At the r2SCAN on HSE06 geometries level, the N–Ti complex (N_O–Ti_Zr) in monoclinic zirconia (charge 0, spin 1/2, on the O site with 3 Zr at a mean 2.09 Å, about C1 symmetry, nucleus: O with 3 Zr at 2.14 to 2.23 Å and 1 Ti at 2.35 Å, 2.91 Å from the atom with the most spin) (remark: this charge is never the stable one) shows a nuclear quadrupole coupling constant of ¹⁷O of -1.34 MHz and a spin density integrated over the atom's Voronoi cell of 0.020 electrons.

According to ωB97M-V/SMD//B3LYP-D4 with no outer waters and a literature proton hydration energy, the [Cu(C₅H₁₀NO₂S)(H₂O)₃]⁺ + e⁻ ⇌ [Cu(C₅H₁₀NO₂S)(H₂O)₂] + H₂O couple in water (ligand, in any protonation state: L-methioninate) (remark: this method missed its lab check; the method's mean absolute error on like measurements is 0.49 V) has an E⁰ vs. standard hydrogen electrode of 0.30 V.

At the PBEsol level, interstitial B at the Σ5 (210)[001] symmetric tilt grain boundary in fcc Cu (one B atom per 0.14 nm² of boundary, pulled along its normal at 0 K with the lateral lattice held, 30-site bicrystal 3.6 Å across at its narrowest with boundaries 12 Å apart) (remark: not checked against measurements; usually a few % past an instability) shows a theoretical strength σ_th (maximum normal stress in tension) of 22.7 GPa.

At the r2SCAN+rVV10 level, the band of the bend of OH bonded to two Hf (mixed with the bend of CH bonded to two C and Ru; the 2nd highest in wavenumber of 4 such; one mode per cell) at the reacting site after the step O-H* + RuCp2 → O-Ru(C5H5)* + CpH on (1̄11) facet of monoclinic HfO₂ hydroxylated to 2.3 terminal and 2.3 bridging OH sites per nm² (computational cell 1.3 nm² in area) (remark: such values missed their lab check in r2SCAN+rVV10; the product may have lower forms) shows a vibrational frequency in the harmonic approximation of 904 cm^-1 and an ω_harm (D in place of H) of 659 cm^-1.

At the r2SCAN on HSE06 geometries level, the Cl–N complex (Cl_O–N_O) in monoclinic gallium oxide (S = 1/2 center of charge +1 and roughly C1 symmetry, on one O site coordinated by 3 Ga at 1.91 Å on average and another by 3 Ga at 1.87 Å on average) shows a net unpaired spin on all chlorine atoms combined of 0.01 electrons, a net unpaired spin on all gallium atoms combined of -0.02 electrons, a net unpaired spin on all nitrogen atoms combined of 0.87 electrons and a net unpaired spin on all oxygen atoms combined of 0.14 electrons.

At the optB88-vdW//rev-vdW-DF2 level, the formation of CH₃N(CH₂)NH₂* and H* from (CH₃)₂NNH₂* on the Ru(0001) slab with Cp preadsorbed at a surface density of 1.9 nm⁻² (slab area 1.59 × 10⁻¹⁴ cm² per cell) (remark: the same calculation in rev-vdW-DF2 missed its lab check on clean surfaces' barriers; any barrier to entering the layer is left out) shows an apparent activation energy relative to the gas-phase reactant of -0.55 eV.

At the harmonic transition-state theory on RPBE//rev-vdW-DF2 level, the reaction Al(iPr-amd)(C2H5)2* → Al(iPr-amd)(C2H5)* + C2H5* on Al/Cu-terminated η2-CuAl(001) (axes b < c < a) (iPr-amd: N,N'-diisopropylacetamidinate) (remark: the barrier may be too low, as DFT didn't follow the whole path) shows a log10(k_rev/s⁻¹) at 300 °C, per site at unit coverages of 0.8 and a reactive sticking coefficient at 300 °C (log10) of -21.1.

According to ωB97M-V/SMD//B3LYP-D4, the fifth transition state in the aqueous cleavage of the Si-N bond of Si(NH2)3-NHSiH3 (a cluster model of silicon nitride) by water (helped by H3PO4) (3 further explicit waters, etchant at 1 mol/L, associative path; at this point: Si-N breaks) has a Wiberg index of the scissile Si–N bond to the leaving group of 0.04, a charge of the central Si in Knizia's intrinsic atomic orbital scheme of 1.82 e and an IAO atomic charge on the departing N atom of -1.02 e.

According to HSE06, the Bi–Te complex (Bi_Si–Te_Si) in silicon (charge 0, spin 1/2, about C3v symmetry, nucleus: Bi with 3 Si at 2.62 to 2.63 Å and 1 Te at 3.21 Å, part of the defect, 3.99 Å from the atom with the most spin) (remark: probably depends on the cell's size; rough, as it's sensitive to the k-mesh; the isotropic part lacks core polarization) has a bismuth-209 hyperfine principal value, smallest by magnitude of -54.0 MHz, a ²⁰⁹Bi A_yy (principal hyperfine value intermediate in magnitude) of -64.0 MHz and a ²⁰⁹Bi A_zz (principal hyperfine value of largest magnitude) of -64.0 MHz.

At the r2SCAN+rVV10 level, the reaction SiH3(NiPr2) → SiH3* + NiPr2* (dissociative adsorption) on bare TiN film surface, (100) orientation (slab model with a 1.16 nm² lateral cell) (remark: this method missed its lab check on barriers; its electronic state is in doubt) shows a barrier height referenced to the adsorbed state of 1.35 eV, an apparent barrier referenced to separated reactants of -0.34 eV, a ΔE‡_rev of 0.01 eV and an E_a,overall (largest energy increase from any state to a later one) of 1.35 eV.

At the r2SCAN+rVV10 on rescaled rev-vdW-DF2 geometries level, inward migration of O at the ScSi(010) surface with Sc termination (lattice axes ordered c < a < b, the least strongly bound of 10.3 O/nm² adsorbed atoms (6 per cell), the others staying on the surface, from its preferred surface site down to its preferred site in the top 2.15 Å) (remark: not checked against measurements; metastable, as a structure with a displaced host atom lies lower; a lower minimum on the outer side makes the barrier from there higher; the saddle leads to a state with another adatom moved; not the effective barrier, as the route passes a lower minimum that would trap the atom) shows a transition-state energy relative to the initial state, excluding zero-point energy of 0.45 eV.

At the r2SCAN level, Ca migration by the interstitial mechanism in θ-Al2O3 (C2/m) (path: the lowest for long-range travel along one line, charge +2) (remark: not checked against measurements) shows a lowest eigenvalue of the saddle-point elastic dipole tensor relative to the orientation-averaged ground state (positive for lattice expansion) of -12.5 eV, a ΔP_2 (ΔP_1 ≤ ΔP_2 ≤ ΔP_3), principal values of the saddle-point elastic dipole minus the orientation-averaged ground-state dipole, positive = expansive of 1.1 eV and a largest eigenvalue of ΔP_ij = P_ij(saddle) − ⟨P_ij(ground state)⟩ averaged over orientations (positive for lattice expansion) of 19.8 eV.

At the transition-state theory on rev-vdW-DF2//r2SCAN+rVV10 level, the reaction Mg-O-H* + TiCl4 → Mg-O-TiCl3* + HCl (next cycle's ligand exchange; following O-H* + MgCp2 → O-Mg(C5H5)* + CpH and then O-Mg(C5H5)* + H2O → O-Mg(OH)* + CpH; the grafted Mg is bonded to two O and one OH of the surface) on α-cristobalite SiO₂(101) surface with 4.9 single silanol groups/nm² (simulation box cross-sectional area: 1.63 nm2) (remark: r2SCAN+rVV10 missed its lab check on barriers; other bonds change too; the products lie above the transition state; the reference surface relaxed to a lower form; the starting fragment isn't quite the equation's) shows a log10 of the rate constant (s⁻¹) for reaction from the adsorbed state at 100 °C of 4.9, a log10 of the rate constant (s⁻¹) for reaction from the adsorbed state at 200 °C of 6.6, a log10 of the rate constant (s⁻¹) for reaction from the adsorbed state at 300 °C of 7.6 and a log10 of the rate constant (s⁻¹) for reaction from the adsorbed state at 400 °C of 8.4.

At the r2SCAN on HSE06 geometries level, the B–B complex (B_Al–B_Al) in aluminum nitride (charge +1, spin 1/2, about C1 symmetry, nucleus: Al with 4 N at 1.87 to 1.94 Å, 1.94 Å from the atom with the most spin) shows a ²⁷Al nuclear quadrupole coupling constant (NQCC) of 5.18 MHz and a spin density integrated over the atom's Voronoi cell of -0.002 electrons.

According to r2SCAN, Sb segregated at the Σ9 (221)[11̄0] symmetric tilt grain boundary in bcc Mo (lowest-energy site, one solute atom per 0.89 nm²) has a shortest Sb-Mo distance from the solute of 2.84 Å, an atoms-in-molecules (AIM) charge of the Sb solute atom of -0.34 e and a Voronoi cell volume of the Sb solute of 19.8 Å³.

At the RPBE//rev-vdW-DF2 level, the dissociation of adsorbed CoH(PF₃)₄ into adsorbed CoH(PF₃)₃ and PF₃ on the Co/Si-terminated CoSi(100) surface bearing 2.6 N(CH₃)₂ per nm² (slab area 1.56 × 10⁻¹⁴ cm² per cell) (remark: only an estimate, as no saddle converged) shows an apparent activation energy relative to the gas-phase reactant of 3.02 eV.